DFT results

Li1 O3 Pu1 in Pnma, #62 was studied in r²SCAN, where its NN Li–O separation equals 1.95 angstrom and its NN Pu–O separation equals 2.05 angstrom.